First-principles data

Crystal  Space group  Case  experiment  Functional  Remark  Result
InP (indium phosphide)  -  (1 1 0) surface, 8.4 Å thin film  surface energy = 0.86 J/m² ((110) face, fracture surface energy)  RPBE+D3(BJ)  doubtful: it includes the strain energy of another functional's geometry  surface energy per unit area 0.96 J/m2
GaSe (gallium selenide)  -  V_Se (q = 0) in a sheet, 36 atoms per supercell  -  DFT-PBEsol  -  valence band maximum below the vacuum level 5.52 eV
Bi2Sb2SeTe5  Pm  2D form, 1 layer thick  -  r2SCAN+D3(BJ)  -  calculated Eg^dir 1.234 eV
Zn4S3Se  P3m1  (11-20) surface, 3.8 Å thin film  -  HSE06@PBE  -  valence band maximum below the vacuum level 6.98 eV
CoPtSi4  R-3m  (11-20) surface, 7.8 Å film  -  DFT (LDA)  -  DOS near EF (about ±0.2 eV) 0.423 states/eV per atom
GeSb2STe3  R3m  -  -  PBEsol+SOC  -  calculated Eg 0.00 eV
Sn4TeS5Se2  -  2D form  -  DFT-PBEsol  -  average nearest-neighbor distance 2.619 Å; geometric thickness (center to center of the outermost atoms) 3.433 Å; lattice parameter a 3.711 Å; b-axis lattice constant 12.95 Å; average distance from S to its 3 nearest neighbors 2.580 Å; average distance from Te to its 3 nearest neighbors 2.906 Å
ZrTiSi2 (zirconium titanium silicide)  Pmc21  (0 1 0) surface, 15.5 Å thin film  -  DFT-PBEsol  doubtful: it includes the strain energy of another functional's geometry  surface energy per unit area 2.54 J/m2
Sn3PbSeS3  P4/mmm  -  -  vdW-DF2  -  mean atomic volume 29.9 Å^3/atom
SrCu4As2 (strontium copper arsenide)  R-3m  S_As, substituted fraction x = 1/8  -  PET-MAD-S 1.6 (machine-learned potential)  -  substitution energy E_sub -0.47 eV
GaAl3AsSb3  R3m  (11-20) surface, 8.6 Å thin film  -  DFT (LDA)  -  calculated Eg^dir 1.204 eV
Ta2Sn2Se5S3  -  2D form  -  rSCAN  -  DOS near EF (about ±0.4 eV) 0.329 states/eV per atom
CsCl-type CoFe  -  (1 1 0) surface, 10.1 Å thin film  -  DFT-PBE  -  workfunction 4.84 eV
tetragonal WSi2  I4/mmm  -  a = 3.21, c = 7.829 Å (tetragonal), density = 9.86 g/cm³  DFT-PBE  -  lattice parameter a 3.227 Å; unit cell dimension c 7.866 Å; mass per unit volume 9.729 g/cc; average nearest-neighbor distance 2.613 Å; minimum nearest-neighbour distance 2.605 Å
Sb2Te3  Pnma  sheet, 1 layer  -  DFT (LDA)  doubtful: it includes the strain energy of another functional's geometry  formation energy 0.01 eV per atom
ZrO2 (zirconium oxide)  -  slab model of the (001) surface, about 8 Å thick, with selenium in place of the outermost oxygen  -  DFT-PBEsol  -  average nearest-neighbor distance 2.167 Å; geometric thickness (center to center of the outermost atoms) 8.523 Å; nearest-neighbour distance from a substitution site to the rest of the slab 2.551 Å